Task: estimate the hybrid DFT (HSE06) result for F on O's site next to La on Hf's site in monoclinic HfO2 (P21/c) (charge -1, spin 1/2, on the O site with 3 Hf at a mean 2.08 Å, about C1 symmetry, nucleus: F with 2 Hf at 2.12 to 2.20 Å, 1 La at 2.34 Å and 1 O at 2.42 Å, part of the defect, 2.12 Å from the atom with the most spin) (remark: this charge is never the stable one).
Answer: net spin on the atom (in its Voronoi cell) 0.011 electrons and net p spin on the atom (in its PAW sphere) 0.001 electrons

Q: What does r2SCAN on HSE06 geometries give for vanadium (V, which isn't a vacancy) on Si's site next to a vacancy of C in 4H-SiC (P63mc) (4H polytype, charge 0, spin 1/2, on the hexagonal site of C and the hexagonal site of Si, about Cs symmetry, nucleus: C with 3 Si at 1.86 to 1.89 Å and 1 V at 2.05 Å, 2.05 Å from the atom with the most spin)?
A: The net spin on the atom (in its Voronoi cell) is -0.018 electrons.

Q: What does r2SCAN on HSE06 geometries give for a substitutional silicon impurity at the zirconium site neighboring a substitutional silicon impurity at the zirconium site (Si(Zr)–Si(Zr)) in monoclinic zirconia (P21/c, #14) (charge -1, spin 1/2, about C1 symmetry, nucleus: Zr with 7 O at 2.08 to 2.46 Å, with the most spin) (remark: this charge is never the stable one)?
A: The net spin on the atom (in its Voronoi cell) is 0.307 electrons.

Task: estimate the DD-PBE0 on HSE06 geometries result for Ti on Hf's site next to Y on Hf's site in HfSiO4 (I41/amd) (charge 0, spin 1/2, about C1 symmetry, nucleus: Si with 4 O at 1.58 to 1.67 Å, 1.67 Å from the atom with the most spin).
Answer: net spin on the atom (in its Voronoi cell) -0.004 electrons

Task: estimate the r2SCAN on HSE06 geometries result for a substitutional gold dopant neighboring a sodium interstitial (Au(Si)–Na(i)) in diamond cubic silicon (Fd-3m, #227) (charge -1, spin 1/2, about C1 symmetry, nucleus: Si with 3 Si at 2.34 to 2.42 Å, 1 Au at 2.50 Å and 1 Na at 2.77 Å, with the most spin).
Answer: net spin on the atom (in its Voronoi cell) 0.262 electrons

Task: estimate the r2SCAN on HSE06 geometries result for Si on Ga's site next to interstitial H in zinc-blende GaAs (F-43m) (charge +1, spin 1/2, about C3v symmetry, nucleus: Ga with 4 As at 2.43 to 2.45 Å, 2.43 Å from the atom with the most spin, mean of 3 alike) (remark: this charge is never the stable one).
Answer: net spin on the atom (in its Voronoi cell) 0.002 electrons

Task: estimate the hybrid DFT (HSE06) result for a substitutional zinc impurity at the aluminum site neighboring a copper interstitial (Zn(Al)–Cu(i)) in α-alumina (R-3c, #167) (charge +1, spin 1/2, about C1 symmetry, nucleus: Cu with 6 O at 1.95 to 2.09 Å, 1 Zn at 2.18 Å and 1 Al at 2.28 Å, part of the defect and with the most spin).
Answer: net spin on the atom (in its Voronoi cell) 0.704 electrons, net s spin on the atom (in its PAW sphere) 0.003 electrons, net p spin on the atom (in its PAW sphere) -0.004 electrons and net d spin on the atom (in its PAW sphere) 0.712 electrons

Task: estimate the PBEsol on HSE06 geometries result for a substitutional tungsten impurity at the hafnium site neighboring a substitutional yttrium impurity at the hafnium site (W(Hf)–Y(Hf)) in ordered Hf0.5Zr0.5O2 (Pc, #7) (polar orthorhombic phase, Hf and Zr in alternate (001) planes, charge -1, spin 1, about C1 symmetry, nucleus: Hf with 7 O at 2.05 to 2.25 Å, 3.53 Å from the atom with the most spin).
Answer: net spin on the atom (in its Voronoi cell) 0.004 electrons